DFT results

| formula | symmetry | functional | result |
|---|---|---|---|
| triclinic disodium tetratellurite | P-1 | HSE06 | theoretical direct band gap 4.38 eV; theoretical Eg^SOC 4.20 eV; theoretical smallest same-k valence-to-conduction gap with SOC 4.34 eV |
| tetragonal As2CaY2 | P4/mbm | r2SCAN | reflectivity at 450 nm 32 %; reflectivity at 550 nm 39 %; reflectivity at 633 nm 38 %; reflectivity at 650 nm 37 % |
| orthorhombic Ca6CuZn5 | Cmmm | r2SCAN | ħω_p (intraband, unscreened) 5.07 eV; smallest eigenvalue of the unscreened plasma frequency tensor 4.66 eV; lowest volume plasmon energy Ep 9.67 eV; plasmonic quality factor −ε1/ε2 at 633 nm 0.59; opaque-surface solar absorptance α_sol 29 %; visible light transmittance of a 10 nm film 46 % |
| monoclinic AgBa4I2Tl | P2/m | r2SCAN+rVV10 | average QTAIM charge of Ba 1.24 e; average QTAIM charge of Ag -1.37 e; average QTAIM charge of Tl -1.81 e; average QTAIM charge of I -0.89 e |
| hexagonal Ca2Li2O7Si2 | P6_122 | r2SCAN | average QTAIM charge of Li 0.89 e; average QTAIM charge of Ca 1.62 e; average QTAIM charge of Si 3.30 e; average QTAIM charge of O -1.66 e |
| orthorhombic Au5SbSr6 | Immm | r2SCAN | principal EFG component Vzz at the Sb site -2.43 ×10²¹ V/m²; asymmetry parameter of the electric field gradient at Sb 0.19; Sb quadrupolar coupling constant CQ (absolute value) 31.9 MHz; highest Sb NQR frequency 9.51 MHz |
| tetragonal La2Pt2Te | I4/mmm | r2SCAN+rVV10 | spectral position of the reflectivity minimum 480 nm; reflectivity at the dip wavelength 37 % |
| triclinic C16H20INO2 | P-1 | r2SCAN+rVV10 | me* (DOS) 12 m_0; 300 K effective density of conduction-band states NC 1e+21 cm^-3; energy of the next conduction band above the lowest one 0.10 eV; mh 6.3 m_0; density of states effective mass of holes 7.3 m_0; effective density of states for holes at T = 300 K 4.9e+20 cm^-3 |